First-principles data

At the r²SCAN+rVV10 level, RuPtP$_4$ (P2$_1$) shows a first-step O$_2$ uptake by mass of 9.5 %.

At the r²SCAN+rVV10 level, KGaSe$_2$ (I$\bar{4}$m2) shows a first-step O$_2$ uptake by mass of 9.0 %.

According to r²SCAN+rVV10, MoS4 (P1) has a first-step O$_2$ uptake by mass of 28.5 %.

At the r²SCAN+rVV10 level, Li2MgAs2 (C2/m) shows a first-step O$_2$ uptake by mass of 8.5 %.

According to r²SCAN+rVV10, Na2MgAs2 (P4/mbm) has a first-step O$_2$ uptake by mass of 7.3 %.